Simulation summary

With rev-vdW-DF2, we obtain for the band of the bend of OH bonded to Si (mixed with the rock of CH3 bonded to N; antisymmetric N-C stretch of CH3 bonded to N; the higher in wavenumber of 2 such; one mode per cell) at the reacting site before the step O-H* + O-SiMe2(NMe2)* → (O)2SiMe2* + HNMe2 (earlier: SiMe2(NMe2)2 binds at O-H and loses NMe2 as HNMe2) on a-SiO<sub>2</sub> with 4.1 surface OH sites per nm² (1.5 nm² cell) (remark: such values missed their lab check in r2SCAN+rVV10; one small patch, and a learned potential made the glass) a harmonic frequency of 1119 cm⁻¹.